Calculated properties

Na2Cd2AsP (space group P-4m2)
functional: DFT-r2SCAN
bulk modulus B: 48 GPa

TiCoNi2Si2 (space group P21/m), (100) surface, 11.4 Å film
functional: HISS
mean density of states in a window of roughly ±0.2 eV centred on E_F: 0.455 states/eV per atom

(010)-oriented Ba1 Nb2 O6 surface (space group No. 12), 7.8 Å film
functional: DFT-HSE06
electron affinity: 1.93 eV

Al4SeS3Cl4 (space group P3m1)
functional: PET-MAD-S 1.6+D3(BJ) (machine-learned potential)
E_f: -1.50 eV atom⁻¹

Au1 In1 Sc1 (space group No. 187)
functional: DFT-PBEsol
lowest q = 0 optical phonon frequency ν_opt (minus sign if imaginary): 58.08 cm-1

MgCd2ZnS4 (space group R3m), neutral Cd vacancy (site 1 of 2), 32-atom cell, from the pure elements
functional: PET-OMat-S (machine-learned potential)
formation energy E_f: 3.71 eV

ordered AgBr0.5Cl1.5 (space group No. 6), 2D sheet, 5 layers
functional: r2SCAN+D4
energy of cleavage: 0.24 J m⁻²

Mo3 S4 Se4 Sn1 (space group No. 156), As_S (site 2 of 4), 1 in 12
functional: r2SCAN+rVV10
ΔE_sub: 1.58 eV

(001)-oriented Rh1 V4 surface (space group No. 12), 7.9 Å film
functional: rev-vdW-DF2
work function φ: 4.08 eV

(010)-oriented In6 La5 Y1 surface (space group No. 71), 7.7 Å film
functional: DFT-HSE06
remark: doubtful: it includes the strain energy of another functional's geometry
surface energy σ: 1.03 J m⁻²

(11-20)-oriented Al1 H6 Pr1 surface (space group No. 166), 12.6 Å film
functional: DFT-PBEsol
maximum local spin moment: 1.846 μ_B

(100)-oriented Al2 Ge1 Sn1 Sr3 surface (space group No. 44), 4.3 Å film
functional: DFT-r2SCAN
mean nearest-neighbour distance: 2.821 Å
distance between the top and bottom atomic planes of the slab: 3.385 Å
minimum interatomic distance: 2.365 Å